- KPbOF in No. 216: DFT-HSE06 calculated Eg^dir 3.86 eV
- Zr2OsPd2Cd2 in No. 139: DFT-r2SCAN formation energy -0.52 eV atom⁻¹
- Mn3Pd6Pb in No. 123: DFT-r2SCAN G 57 GPa, Young's modulus of elasticity 150 GPa
- Tl4TiO4 in I-4: DFT-r2SCAN bulk elastic modulus 26 GPa
- CoNi12Ga2Sb in No. 123: DFT-r2SCAN cell volume per atom 11.3 A^3/atom
- CoW31N48 in Cm: DFT-r2SCAN net magnetic moment μ 0.00 μ_B/atom
- (010) wurtzite-kesterite Ag2ZnSiS4 surface: DFT-r2SCAN surface energy σ 0.28 J m-2
- (40-1) TiVP4 surface in No. 8: DFT-r2SCAN surface energy σ 1.31 J m-2
- TlAg31S16 in No. 44: r²SCANh formation energy -0.15 eV atom⁻¹
- Sc2SnS4 in No. 62: DFT-r2SCAN ρ_calc 3.70 g/cc, decomposition energy ΔEd (compound minus competing phases) 35 meV per atom, cohesive energy 4.96 eV atom⁻¹
- LiY7Ir16O48 in Cm: DFT-r2SCAN ρ_calc 8.38 g/cc, cohesive energy 5.47 eV atom⁻¹, electronic DOS g(EF) 0.162 per eV per atom
- ScHf5S8 in No. 8: DFT-r2SCAN cell volume per atom 19.3 A^3/atom
- SbO(PO4) in No. 15: r²SCAN+rVV10 bulk elastic modulus 101 GPa
- LaPt2Si2 in No. 129, neutral vacancy on the La sublattice, La-rich: DFT-r2SCAN ΔEf 4.77 eV
- Al2HfO5 in No. 63: DFT-r2SCAN ρ_calc 5.89 g/cc, decomposition energy ΔEd (compound minus competing phases) 99 meV per atom, cohesive energy 6.88 eV atom⁻¹
- Au3InSb2 in No. 139: DFT-r2SCAN net magnetic moment μ 0.00 μ_B/atom
- YbGeF6 in R-3, (10-11) surface: DFT-r2SCAN (remark: perhaps lowered by a distortion) surface energy σ 0.50 J m-2
- Nb38WO40 in No. 75, neutral vacancy on the O sublattice: DFT-r2SCAN net magnetic moment of the vacancy supercell relative to the pristine supercell 0.00 Bohr magnetons
- Sm2BeGa2O7 in No. 113: DFT-r2SCAN G 59 GPa, Young's modulus of elasticity 154 GPa
- ZrPtGe in Pnma: DFT-r2SCAN ρ_calc 11.60 g/cc, decomposition energy ΔEd (compound minus competing phases) 60 meV per atom, cohesive energy 6.14 eV atom⁻¹, electronic DOS g(EF) 0.07 per eV per atom
- ThPI in No. 166: DFT-r2SCAN cell volume per atom 35.9 A^3/atom
- Hf2Zr5B4N4 in R3m: DFT-r2SCAN ρ_calc 8.33 g/cc, cohesive energy 7.07 eV atom⁻¹, electronic DOS g(EF) 0.233 per eV per atom
- 2H-TaS2 in P63/mmc: r²SCAN+rVV10 interlayer slip barrier per unit area 1.76 meV Å⁻², energy barrier for interlayer sliding at the more resistant gap if two exist 1.76 meV Å⁻²
- (104) LiBa3TeF5 surface in No. 129: HSE06, as a correction to r²SCAN ionisation energy calculated with HSE06 4.32 eV, HSE06 electron affinity 0.83 eV